DFT results

Formula	System	Theory	Remark	Result
a-In-Zn-O (cation ratio In:Zn = 1:5)	mean spectrum of 8 random O atoms, pristine, quenched model 3, 1 eV broadening, energies calibrated against the measured ZnO peak	r²SCAN with a full core hole	not checked against measurements; a learned potential made the glass	maximum cross-section σ_max of the 1st of 2 O K-edge absorption peaks 0.89 Mb; O K-edge XAS intensity at the top of peak 2 of 2 (as a cross section) 0.86 Mb
amorphous In-Ga-Zn oxide (In:Ga:Zn = 4:2:3)	O atom (neighbours Ga at 1.80 Å (which has 4 O), Zn at 2.02 Å (5 O), In at 2.05 Å (5 O)), defect-free, quenched sample 5, 1 eV broadening, energy scale calibrated to ZnO's measured peak	r²SCAN with half a core hole	not checked against measurements; a learned potential made the glass	maximum cross-section σ_max of the 1st of 5 O K-edge absorption peaks 0.68 Mb; O K-edge XAS intensity at the top of peak 2 of 5 (as a cross section) 0.68 Mb; maximum cross-section of the 3rd of 5 peaks in the O K-edge absorption spectrum 0.93 Mb; O K-edge absorption cross section at the 4th of 5 peaks 0.90 Mb; O K-edge absorption cross section at the 5th of 5 peaks 0.46 Mb
a-InGaZnO (In:Ga:Zn = 2:1:3)	O atom (neighbours Zn at 2.02 Å (which has 5 O), Ga at 2.07 Å (5 O), In at 2.15 Å (5 O), In at 2.25 Å (6 O)), pristine, quenched model 2, 1 eV broadening, energies calibrated against the measured ZnO peak	r²SCAN with a full core hole	not checked against measurements; a learned potential made the glass	maximum cross-section σ_max of the 1st of 3 O K-edge absorption peaks 0.89 Mb; O K-edge XAS intensity at the top of peak 2 of 3 (as a cross section) 0.90 Mb; maximum cross-section of the 3rd of 3 peaks in the O K-edge absorption spectrum 0.63 Mb
underdense amorphous InGaZnO4 of density 5.53 g/cm³	O atom (neighbours Ga at 1.81 Å (which has 5 O), Zn at 1.92 Å (4 O), Zn at 1.93 Å (4 O); 3.36 Å from the defect) at an O vacancy (charge 0; the missing O was bonded to 2 In and 1 Ga; nearest metals Ga at 1.2 Å, In at 1.8 Å, In at 2.6 Å, Ga at 3.3 Å and Zn at 3.6 Å), broadening of 1 eV, energy axis shifted so the ZnO peak matches experiment	r²SCAN with a full core hole	not checked against measurements; a learned potential made the glass	maximum cross-section σ_max of the 1st of 2 O K-edge absorption peaks 1.06 Mb; O K-edge XAS intensity at the top of peak 2 of 2 (as a cross section) 1.04 Mb
a-InGaZnO (In:Ga:Zn = 4:1:1)	O atom (neighbours Ga at 1.85 Å (which has 4 O), Zn at 1.92 Å (5 O), In at 2.17 Å (6 O)), pristine, quenched model 6, 1 eV broadening, energies calibrated against the measured ZnO peak	LAK with a full core hole on r²SCAN geometries	not checked against measurements; a learned potential made the glass	maximum cross-section σ_max of the 1st of 3 O K-edge absorption peaks 1.17 Mb; O K-edge XAS intensity at the top of peak 2 of 3 (as a cross section) 0.71 Mb; maximum cross-section of the 3rd of 3 peaks in the O K-edge absorption spectrum 0.38 Mb
a-In-Zn-O (cation ratio In:Zn = 2:1)	O atom (neighbours Zn at 2.00 Å (which has 4 O), Zn at 2.01 Å (4 O), In at 2.15 Å (6 O), Zn at 2.20 Å (5 O)), pristine, quenched model 2, 1 eV broadening, energies calibrated against the measured ZnO peak	r²SCAN with a full core hole	not checked against measurements; a learned potential made the glass	maximum cross-section σ_max of the 1st of 4 O K-edge absorption peaks 1.07 Mb; O K-edge XAS intensity at the top of peak 2 of 4 (as a cross section) 0.77 Mb; maximum cross-section of the 3rd of 4 peaks in the O K-edge absorption spectrum 0.52 Mb; O K-edge absorption cross section at the 4th of 4 peaks 0.38 Mb
a-In-Ga-O (cation ratio In:Ga = 1:2)	O atom (of a hydroxyl; neighbours Ga at 1.96 Å (which has 5 O), In at 2.23 Å (6 O); H at 0.971 Å; 0.97 Å from the defect) at interstitial H (charge +1; as a hydroxyl; nearest metals Ga at 2.5 Å, Ga at 2.7 Å, Ga at 2.7 Å, In at 2.7 Å and Ga at 3.3 Å), broadening of 1 eV, energy axis shifted so the ZnO peak matches experiment	r²SCAN with a full core hole	not checked against measurements; a learned potential made the glass	maximum cross-section σ_max of the 1st of 2 O K-edge absorption peaks 1.55 Mb; O K-edge XAS intensity at the top of peak 2 of 2 (as a cross section) 0.88 Mb
a-In-Zn-O (cation ratio In:Zn = 1:1)	O atom (of a hydroxyl; neighbours Zn at 2.18 Å (which has 5 O), In at 2.24 Å (5 O), In at 2.25 Å (5 O); H at 0.986 Å; 0.99 Å from the defect) at interstitial H (charge +1; as a hydroxyl; nearest metals Zn at 2.3 Å, Zn at 2.3 Å, Zn at 2.6 Å, In at 2.6 Å and In at 2.8 Å), broadening of 1 eV, energy axis shifted so the ZnO peak matches experiment	r²SCAN with a full core hole	not checked against measurements; a learned potential made the glass	σ_abs at the only O K-edge peak 1.23 Mb
a-InGaZnO (In:Ga:Zn = 1:4:1)	O atom (neighbours Ga at 1.88 Å (which has 4 O), Zn at 2.03 Å (4 O), Zn at 2.03 Å (4 O), In at 2.14 Å (6 O)), pristine, quenched model 1, 1 eV broadening, energies calibrated against the measured ZnO peak	LAK with a full core hole on r²SCAN geometries	not checked against measurements; a learned potential made the glass	maximum cross-section σ_max of the 1st of 2 O K-edge absorption peaks 1.25 Mb; O K-edge XAS intensity at the top of peak 2 of 2 (as a cross section) 0.84 Mb
a-In-Ga-O (cation ratio In:Ga = 2:1)	O atom (neighbours Ga at 1.95 Å (which has 5 O), In at 2.13 Å (6 O), In at 2.16 Å (6 O), In at 2.22 Å (6 O)), pristine, quenched model 7, 1 eV broadening, energies calibrated against the measured ZnO peak	r²SCAN with a full core hole	not checked against measurements; a learned potential made the glass	maximum cross-section σ_max of the 1st of 3 O K-edge absorption peaks 0.95 Mb; O K-edge XAS intensity at the top of peak 2 of 3 (as a cross section) 0.75 Mb; maximum cross-section of the 3rd of 3 peaks in the O K-edge absorption spectrum 0.84 Mb
a-Ga-Zn-O (cation ratio Ga:Zn = 1:5)	O atom (neighbours Zn at 1.89 Å (which has 4 O), Zn at 1.97 Å (4 O), Zn at 2.01 Å (4 O), Zn at 2.06 Å (5 O)), pristine, quenched model 1, 1 eV broadening, energies calibrated against the measured ZnO peak	r²SCAN with a full core hole	not checked against measurements; a learned potential made the glass	maximum cross-section σ_max of the 1st of 3 O K-edge absorption peaks 0.97 Mb; O K-edge XAS intensity at the top of peak 2 of 3 (as a cross section) 1.06 Mb; maximum cross-section of the 3rd of 3 peaks in the O K-edge absorption spectrum 0.43 Mb
amorphous Ga2O3	O atom (neighbours Ga at 1.84 Å (which has 4 O), Ga at 1.88 Å (5 O), Ga at 1.95 Å (6 O)), pristine, quenched model 6, 1 eV broadening, energies calibrated against the measured ZnO peak	r²SCAN with a full core hole	not checked against measurements; a learned potential made the glass	maximum cross-section σ_max of the 1st of 2 O K-edge absorption peaks 0.98 Mb; O K-edge XAS intensity at the top of peak 2 of 2 (as a cross section) 1.01 Mb